Simulation summary

compound  space group  system  method  result
zavaritskite (BiOF)  P4/nmm  gap: HSE06, wavelength: 589, thickness: 500  r²SCAN with spin-orbit coupling, by independent particles and with the shift to HSE06's gap  spread in the absorption edge across light polarizations with SOC 0.68 eV; optical absorption coefficient at 589 nm including spin-orbit coupling 0 per μm; upper limit of solar power conversion efficiency (PCE) for a 500 nm film with SOC included 0.0 %; ion-clamped dielectric constant (independent-particle approximation, SOC included) 4.73; Abbe number including spin–orbit coupling 24.0
monoclinic Ca1 H1 K1 O4 Si1  P2₁, monoclinic  gap: HSE06, wavelength: 589, thickness: 500  r²SCAN with spin-orbit coupling, by independent particles and with the shift to HSE06's gap  spread in the absorption edge across light polarizations with SOC 0.15 eV; optical absorption coefficient at 589 nm including spin-orbit coupling 0 per μm; upper limit of solar power conversion efficiency (PCE) for a 500 nm film with SOC included 0.0 %; ion-clamped dielectric constant (independent-particle approximation, SOC included) 2.61; Abbe number including spin–orbit coupling 66.4
rhombohedral Al1 Sb1 Te1 Zn1  R3m, rhombohedral  gap: HSE06, wavelength: 589, thickness: 500  r²SCAN with spin-orbit coupling, by independent particles and with the shift to HSE06's gap  spread in the absorption edge across light polarizations with SOC 0.37 eV; optical absorption coefficient at 589 nm including spin-orbit coupling 0.73 per μm; upper limit of solar power conversion efficiency (PCE) for a 500 nm film with SOC included 17.2 %; ion-clamped dielectric constant (independent-particle approximation, SOC included) 8.57